DFT results

Crystal	Space group	Case	Functional	Remark	Result
monoclinic SbAs3Se6	P2_1/m	Se interstitial, in the growth that favours it most	r2SCAN+rVV10 with HSE06 band edges	-	formation energy with Fermi level at valence band top (charge +2) 0.51 eV; formation energy with Fermi level at valence band top (charge +1) 1.15 eV; formation energy with Fermi level at valence band top (charge 0) 1.55 eV; formation energy with Fermi level at valence band top (charge -1) 2.52 eV; formation energy with Fermi level at valence band top (charge -2) 3.00 eV
(110) tetragonal InZn2AgTe4 surface	I-42m	top layer Zn2Te2, then AgInTe2, from the bulk band edges	HSE06	-	ionization potential 5.62 eV
(111) L21 AlNbCo2 surface	-	top layer a half layer of Al, then Co	r2SCAN	-	surface energy 2.99 J/m²
baddeleyite-type hafnium dioxide	-	Si atom occupying a Hf lattice site complexed with a Ti atom occupying a Hf lattice site	HSE06	the host may rearrange around Si_Hf–Ti_Hf(+2)	binding energy (positive if they attract) (Si_Hf(+1) + Ti_Hf(+1) → Si_Hf–Ti_Hf(+2)) 0.42 eV
hexagonal boron nitride	-	Al atom occupying a B lattice site complexed with an Al atom occupying a B lattice site	HSE06	Al_B–Al_B(-1) has rearranged away from the named sites; shallow levels aren't counted	lowest stable charge -1 e
(101) monoclinic SnCa5Te6 surface	C2/m	top layer Ca3SnTe4 (out of SnCa5Te6), then SnCa5Te6, from the bulk band edges	r2SCAN+rVV10	-	ionization potential 4.81 eV
cubic Mg23Ba6	Fm-3m	neutral vacancy on the Mg sublattice, site 32f at 0.12 0.12 0.12, Mg-rich	r2SCAN	-	defect formation energy 0.97 eV
CuAg5	P4/mmm	(100) surface, ending in half a plane of CuAg2 over 3 Ag	r2SCAN	-	surface energy 1.11 J/m²
orthorhombic AlLiK2P2	Ibam	Mg atom occupying an Al lattice site, in the growth that favours it most	r2SCAN with HSE06 band edges	further charges may be stable	formation energy with Fermi level in mid gap -0.17 eV
(010) orthorhombic PdCuBiS3 surface	P2_12_12_1	top layer PdCuBiS3, then PdCuBiS3, pattern: 1 of 2 that end so, from the bulk band edges	r2SCAN	-	electron affinity 4.70 eV
(100) tetragonal NiSrSi3 surface	I4mm	top layer NiSrSi3, then NiSrSi3	r2SCAN	-	surface energy 0.94 J/m²
monoclinic AlAgGe2O6	C2/c	Mn atom occupying an Al lattice site	r2SCAN with HSE06 band edges	further charges may be stable	unpaired electrons (charge +1) 3; unpaired electrons (charge 0) 4; unpaired electrons (charge -1) 5
(-111) triclinic Li4TeO5 surface	P-1	top layer Li, then Li and O	r2SCAN	-	calculated gap at face 3.48 eV
(110) orthorhombic Pd2CoSe2 surface	Ibam	top layer a half layer of Se, then Pd	r2SCAN	-	work function 4.88 eV
tetragonal BeCd3S4	I-42m	S interstitial, in the growth that favours it most	r2SCAN with HSE06 band edges	-	formation energy with Fermi level at valence band top (charge +3) 1.31 eV; formation energy with Fermi level at valence band top (charge +2) 0.82 eV; formation energy with Fermi level at valence band top (charge +1) 0.95 eV; formation energy with Fermi level at valence band top (charge 0) 1.60 eV; formation energy with Fermi level at valence band top (charge -2) 7.29 eV
(111) double perovskite MoZnBa2O6 surface	-	top layer a half layer of Zn, then BaO3, from the bulk band edges	HSE06	-	electron affinity 1.87 eV
tetragonal ytterbium orthophosphate (YbPO4)	I4_1/amd	(100) slab, top layer O, then YbPO2	r2SCAN	-	moment within spheres of topmost atoms (Yb) 0.92 μB
Nb0.5Y0.5B2	P6/mmm	random alloy	r2SCAN	-	mean nearest neighbour distances (Nb–B) 2.54 Å; mean nearest neighbour distances (Y–B) 2.59 Å
tetragonal AgLaOTe	P4/nmm	vacancy on the Te sublattice	r2SCAN with HSE06 band edges	-	emission width at 300 K (hole capture at charge -1) 0.32 eV
(100) antiperovskite AlCe3N surface	Pm-3m	top layer Ce2N, then CeAl	r2SCAN	-	work function 2.61 eV
Cu0.375Ag0.625InSe2	I-42d	randomly mixed alloy	HSE06	-	calculated band gap with spin-orbit coupling 0.81 eV; calculated gap bowing 0.13 eV
monoclinic PtGeTe4	C2/m	-	r2SCAN+rVV10	-	exfoliation energy 24.6 meV/Å²; exfoliation energy 115 meV/atom; exfoliation energy without relaxing the layer 29.5 meV/Å²; exfoliation energy from a better stacking 26.6 meV/Å²; layer work function 4.89 eV
orthorhombic sodium hydrogen fluoride (NaHF2)	Pnnm	(001) slab, top layer NaHF2, then NaHF2	r2SCAN	-	filled surface states above valence top 0.24 eV; empty surface states below conduction bottom 0.20 eV; tensile surface stress averaged over directions -0.2 N/m
(010) monoclinic Sr2P2S6 surface	P2_1/c	top layer S, then S, from the bulk band edges	r2SCAN	-	ionization potential 6.43 eV
tetragonal diindium tritelluride (In2Te3)	I4_1md	H at an interstitial site, in the growth that favours it most	r2SCAN+rVV10 with HSE06 band edges	-	formation energy with Fermi level in mid gap 1.67 eV
monoclinic Al2La4O9	P2_1/c	La interstitial	r2SCAN with HSE06 band edges	-	unpaired electrons (charge +3) 0.00; unpaired electrons (charge +2) 1; unpaired electrons (charge +1) 2; unpaired electrons (charge 0) 1; unpaired electrons (charge -1) 2
gallium(III) arsenide (GaAs)	-	Mn_i diffusion, +1 charge state, unpaired electrons: 4	HSE06	-	migration barrier (in all three dimensions) 0.33 eV
triclinic arsenic(III) selenide (As2Se3)	P-1	H at an interstitial site, in the growth that favours it most	r2SCAN+rVV10 with HSE06 band edges	-	formation energy with Fermi level at valence band top (charge +1) 0.72 eV; formation energy with Fermi level at valence band top (charge 0) 1.86 eV; formation energy with Fermi level at valence band top (charge -1) 2.62 eV
(001) monoclinic cesium trichlorostannate surface	P2_1/c	top layer Cl, then Sn	r2SCAN+rVV10	-	tensile surface stress averaged over directions 0.1 N/m
CaNiCoF6	P42nm	(001) surface, ending in 2 F over Ni, from the bulk band edges	HSE06	-	ionization potential 7.20 eV
Y3Mg3RhPtCu	P-6	(0001) surface, ending in Y3Cu over Mg3RhPt	r2SCAN	-	work function 3.08 eV
(001) orthorhombic TaBi3O7 surface	C222_1	top layer O, then O and BiTa, from the bulk band edges	r2SCAN	-	electron affinity 3.12 eV